Calculated properties

At the r2SCAN+SOC level, Ga₇NAs₆ (I4̄m2) shows a hole eff. mass (directional harmonic avg.) of 0.093 mₑ.

According to r2SCAN, Mg₂Cd₅Te₇ (R3m) has a hole eff. mass (directional harmonic avg.) of 0.309 mₑ.

At the rSCAN level, NbCoSi (F4̄3m) shows a hole eff. mass (directional harmonic avg.) of 0.550 mₑ.

According to PBEsol, RbKH2I4 (I222) has a hole eff. mass (directional harmonic avg.) of 0.733 mₑ, an arithmetic mean of the Voigt and Reuss shear moduli of 5.23 GPa, a VRH Young's modulus of 13.41 GPa, a VRH Poisson's ratio of 0.281 and a longitudinal wave velocity of the polycrystalline aggregate of 2.143 km s⁻¹.

According to PBEsol, SrScAgTe₃ (Cmcm) (remark: doubtful: the gap is so narrow that the bands may be inverted) has a hole eff. mass (directional harmonic avg.) of 0.236 mₑ.

At the AM05 level, Mg₄SnZnO₆ (P3̄m1) shows a hole eff. mass (directional harmonic avg.) of 1.615 mₑ.

At the r2SCAN level, Ba5SrO2S4 (C2/m) shows a hole eff. mass (directional harmonic avg.) of 0.706 mₑ, a max. Γ phonon freq. (computed cell) of 305.5 cm⁻¹ and a mixing enthalpy with respect to P3̄m1 Ba₃OS₂ and P3̄m1 Sr₃OS₂ of 0.184 meV per atom.

According to r2SCAN, ZnBi2F8 (C2/m) has a hole eff. mass (directional harmonic avg.) of 1.442 mₑ.

According to WC, Ca3Zn3BiP2H3 (R3) has a hole eff. mass (directional harmonic avg.) of 0.345 mₑ.

At the LDA level, VRhGe (F-43m) (remark: doubtful: the gap is so narrow that the bands may be inverted) shows a hole eff. mass (directional harmonic avg.) of 0.424 mₑ.

At the r2SCAN level, CaCdO2 (R-3m) shows a hole eff. mass (directional harmonic avg.) of 0.817 mₑ.

According to LDA, K₂SrPb₂Se₄ (C2/m) (remark: doubtful) has a hole eff. mass (directional harmonic avg.) of 1.000 mₑ.

At the PBEsol level, AuCd₂AlS₄ (I4̄2m) shows a hole eff. mass (directional harmonic avg.) of 0.431 mₑ.

At the PBEsol level, Li₂LaYTe₄ (P2/m) shows a hole eff. mass (directional harmonic avg.) of 0.520 mₑ, an arithmetic mean of the Voigt and Reuss shear moduli of 19.07 GPa, a VRH Young's modulus of 48.35 GPa, a VRH Poisson's ratio of 0.268, a longitudinal wave velocity of the polycrystalline aggregate of 3.335 km s⁻¹ and a speed of sound (shear waves, polycrystal) of 1.879 km s⁻¹.

According to PBEsol, Bi4Al3GaO12 (P-1) has a hole eff. mass (directional harmonic avg.) of 1.729 mₑ, an arithmetic mean of the Voigt and Reuss shear moduli of 92.70 GPa, a VRH Young's modulus of 237.6 GPa, a VRH Poisson's ratio of 0.282 and a longitudinal wave velocity of the polycrystalline aggregate of 5.862 km s⁻¹.

According to r2SCAN, CsOsF₆ (R3̄m) (remark: doubtful) has a hole eff. mass (directional harmonic avg.) of 8.613 mₑ.

According to r2SCAN, Ca₃Se₂Te (P3̄m1) has a hole eff. mass (directional harmonic avg.) of 0.448 mₑ.

At the PBEsol level, Sr₄SnSi₂GeO₁₂ (P1) shows a hole eff. mass (directional harmonic avg.) of 3.266 mₑ, an arithmetic mean of the Voigt and Reuss shear moduli of 34.04 GPa, a VRH Young's modulus of 86.77 GPa, a max. Γ phonon freq. (computed cell) of 979.5 cm⁻¹, a mixing enthalpy with respect to P21 Sr₂SiGeO₆ and P21 Sr₂SnSiO₆ of 2.103 meV per atom and a VRH Poisson's ratio of 0.275.

According to r2SCAN, CsRbH4P2 (Pm) (remark: doubtful) has a hole eff. mass (directional harmonic avg.) of 0.819 mₑ.

According to r2SCAN, Li₂AlRhO₄ (P2/m) (remark: doubtful) has a hole eff. mass (directional harmonic avg.) of 4.739 mₑ.

According to r2SCAN, Cs₂Mg₂PBi (P4mm) has a hole eff. mass (directional harmonic avg.) of 0.565 mₑ.

According to SCAN+rVV10, Ca₄Zn₄S₅Se₃ (P3m1) has a hole eff. mass (directional harmonic avg.) of 0.568 mₑ.

At the HISS level, AuAgCl₆ (R3̄) (remark: doubtful) shows a hole eff. mass (directional harmonic avg.) of 2.079 mₑ.

At the r2SCAN level, Sc₂AsPO₆ (R3m) shows a hole eff. mass (directional harmonic avg.) of 4.664 mₑ, a max. Γ phonon freq. (computed cell) of 850.0 cm⁻¹ and a mixing enthalpy with respect to R3m ScAsO₃ and R3m ScPO₃ of 4.131 meV per atom.